Computed values

hybrid DFT (HSE06) run on zinc-blende MgSe (F-43m), Rh substituting for Mg, 12.5% Rh finished: computed largest eigenvalue gap in the neighborhood of the Fermi level = 1.611 eV, computed E_LUMO − E_HOMO = 1.611 eV, net spin magnetic moment per cell = 3 μB, highest spin moment of any atom = 1.966 μB [experiment: undoped MgSe (zincblende, F-43m): band gap = 4.0 eV]
HSEsol run on ordered PtS₀.₅Se₁.₅, neutral missing selenium atom (site 2 of 6) in a sheet, 36-atom simulation cell finished: computed largest eigenvalue gap in the neighborhood of the Fermi level = 0.890 eV, computed E_LUMO − E_HOMO = 0.890 eV
HISS run on Ba₂LaRuO₆ (P1̄), substitutional yttrium impurity at the barium site, on 1 of 6 sublattice sites (remark: not the ground state; doubtful) finished: computed largest eigenvalue gap in the neighborhood of the Fermi level = 1.556 eV
sX-LDA run on WMoS2Te2 (Pmm2) finished: computed largest eigenvalue gap in the neighborhood of the Fermi level = 0.848 eV, computed E_LUMO − E_HOMO = 0.848 eV
DSH run on HgMnO₃ (R3̄) finished: computed largest eigenvalue gap in the neighborhood of the Fermi level = 2.605 eV, computed E_LUMO − E_HOMO = 2.605 eV, highest spin moment of any atom = 3.254 μB
hybrid DFT (HSE06) run on ordered In₀.₁₂₅Ga₀.₃₇₅Al₀.₅As (C2), neutral missing gallium atom (site 2 of 2), 32-atom simulation cell finished: computed largest eigenvalue gap in the neighborhood of the Fermi level = 1.005 eV, computed E_LUMO − E_HOMO = 0.000 eV
r2SCAN+D3(BJ)-ATM run on LaHCl₂ (R3m) finished: computed largest eigenvalue gap in the neighborhood of the Fermi level = 4.663 eV, computed E_LUMO − E_HOMO = 4.663 eV
MS0 run on ordered Mg₀.₅Cd₀.₅Se (Cm) finished: computed largest eigenvalue gap in the neighborhood of the Fermi level = 2.073 eV, computed E_LUMO − E_HOMO = 2.073 eV